First-principles data

Task: estimate the optPBE-vdW result for the Rh_Ir[0] defect in hexagonal Mg3Ir2RhSn3 (space group P-62m) (27-atom cell, from the pure elements).
Answer: defect formation energy -0.24 eV